DFT results

Formula  Theory  Remark  Activation barrier from the adsorbed reactant [eV]
*SiH2F → *SiHF + *H over Ru(0001)  r2SCAN+rVV10//rev-vdW-DF2  the same calculation in rev-vdW-DF2 missed its lab check  0.02
the reaction CH3C(CH2)(CH3)N* → CH3C(CH2)CH3* + N* on Mo(110)  optB88-vdW//rev-vdW-DF2  the same calculation in rev-vdW-DF2 missed its lab check  0.67